{"formula": "a-SiO2 functionalized with OH at 4.1 groups/nm²", "case": "Xe atom (in FXe; bonded to F, and to O of the surface) of reacted XeF2 (split into FXe (on O) and F (on Si)), adsorbed at a surface density of 0.69 × 10¹⁴ per cm²", "xc": "PBEsol ΔSCF on r2SCAN+rVV10 geometries", "remark": "its lab check passed, but had no case like this; one small patch, and a learned potential made the glass; the surface is metastable, as it has a lower form; other products may be lower; less sure, as electrons probably drifted into a level that the hole pulls down", "Xe 3d5/2 BE (vs. E_vac of the adsorbate-free surface, one-point calibration to experiment) [eV]": 678.06}
{"formula": "amorphous gallium zinc oxide with an atomic Ga:Zn ratio of 2:1", "case": "Ga atom (bonded to 4 O; 3.12 Å from the defect) at interstitial H (charge -1; as H on metal; nearest metals Zn at 1.7 Å, Zn at 1.8 Å, Zn at 1.9 Å, Ga at 3.1 Å and Ga at 3.5 Å)", "xc": "LAK on r2SCAN geometries", "remark": "such values missed their lab check; a learned potential made the glass; usually not the lowest form at this charge; includes a lasting rearrangement of the glass", "⁷¹Ga quadrupolar coupling constant C_Q [MHz]": -19.9}
{"formula": "aluminum-doped HfO2 in the polar Pca2_1 phase, Al on 12.5% of cation sites with compensating V_O on 3.12% of O sites", "case": "(111) thin film under -2% biaxial strain, one quasirandom Hf28Al4O62 supercell", "xc": "r2SCAN+rVV10", "remark": "a more distorted form of the stress-free polar phase is lower", "density ρ [g/cc]": 9.909, "effective polar phonon frequency [1/cm]": 292}
{"formula": "In-Ga-Zn oxide (amorphous, 2:1:1 metal atomic ratio)", "case": "O atom (bonded to 2 In and 2 Zn; to 1 In and 3 Zn without the defect; 3.58 Å from the defect) at interstitial H (charge -1; as a hydroxyl; nearest metals Ga at 2.4 Å, In at 2.7 Å, In at 2.9 Å, Zn at 2.9 Å and In at 3.1 Å)", "xc": "HSE06 on r2SCAN geometries", "remark": "such values missed their lab check; a learned potential made the glass; the structure isn't a minimum in HSE06; it may ionize in a larger cell; metals trap two of the electrons, and in HSE06 such forms are almost never as stable as charge +1; includes a lasting rearrangement of the glass", "electric quadrupole coupling constant C_Q of the O-17 nucleus [MHz]": 4.11}